DFT results

crystal & system & theory & remark & result \\
\hline
product complex of the gas-phase ligand exchange Mo((CH3)3CN)2Cl2 + AlH3 → MoH((CH3)3CN)2Cl + AlH2Cl & spin-zero state & ωB97X-D3(BJ) & - & Al-Cl distance (bond that the reaction forms) 2.13 Å; Al-Cl Mayer bond order (bond that the reaction forms) 1.08 \\
Cu(hfac)(cod) adsorbed on Al/Cu-terminated θ-CuAl2(101) & cod: 1,5-cyclooctadiene, hfac: hexafluoroacetylacetonate & rev-vdW-DF2 & - & zero-point energy change on adsorption -0.05 eV; net Bader charge on the adsorbate -1.88 e; work function change on adsorption (one adsorbate per 1.88 nm²) -0.44 eV; highest harmonic wavenumber of the adsorbate 3087 cm-1 \\
pristine anatase TiO$_2$(101) & C atom (bonded to 2 H and 2 C) of intact adsorbed EtCOOH, surface coverage 0.86 nm⁻² & r2SCAN on r2SCAN+rVV10 geometries & - & Bader charge of C (ground state) 0.01 e; Bader charge of C (with the core hole, counting its charge) -1.06 e; adsorbate's gain of Bader electrons with the core hole (which overstates the charge transfer) 0.11 \\
Al-substituted polar orthorhombic Hf$_{0.25}$Zr$_{0.75}$O$_2$ with Al on 6.25% of cation sites and 1.56% of the O sites vacant to compensate it & 0 GPa, Zr$_{23}$Hf$_7$Al$_2$O$_{63}$ quasirandom supercell, single configuration, single domain, 1-axis on the long axis, 3-axis on the polarization vector as defined from cubic fluorite & PBEsol & not checked against measurements & elastic constant C11 309 GPa; elastic constant C22 371 GPa; elastic constant C33 377 GPa; elastic constant C23 127 GPa; elastic constant C13 96 GPa; elastic constant C12 124 GPa \\